Crystal	Space group	Theory	Result	experimental value
Ag₁₀YCa	Pmmm, no. 47	r2SCAN	smallest silver–silver separation d_min 2.74 Å; shortest Y–Ag distance 3.16 Å; shortest Ca–Ag distance 3.21 Å	-
gamma-AlTi	P4/mmm, no. 123	r2SCAN	volume scaling exponent of the magnetic moment 13.9; hydrostatic bulk modulus 113 GPa	AlTi (γ, P4/mmm): bulk modulus 110 GPa (298 K)
La₂SrSe₄	Fd3̄m, no. 227	r2SCAN+rVV10	bulk modulus B 45 GPa	-
Na₂S₂O₃	P2₁/c, no. 14	r2SCAN	electron band mass 3.00 m0	-
Au₃MgSr₂Ge₄	P4̄m2, no. 115	r2SCAN	Vzz at the Sr nucleus 3.36 ×10²¹ V/m²; η of the EFG at Sr 0.09; modulus of the strontium nuclear quadrupole coupling e²Qq/h 24.7 MHz; highest ν_NQR(Sr) 4.12 MHz; Vzz at the Mg nucleus -0.80 ×10²¹ V/m²; η of the EFG at Mg 0.00	-
ZrPdGa	P63/mmc	r2SCAN	free-carrier plasma energy without interband screening 3.86 eV; minimum principal-axis bare plasma energy ħω_p,min 3.39 eV; energy of the lowest plasmon mode 14.79 eV; solar absorptance of an opaque sample 43 %; fraction of daylight transmitted by a 10-nm-thick film 25 %; width of the energy range where the principal components of Re ε differ in sign 0.00 eV	-
Cd4TeSeS2	I-42m	r2SCAN+rVV10 shifted to the HSE06 gap	refractive index at 589 nm (E ⊥ c) 2.65; RI at 589 nm (along c) 2.71	-
MnTeO₂	R3̄m, no. 166	HSE06	largest magnitude of the magnetisation integrated over one Mn-centred atomic sphere 4.14 μ_B	-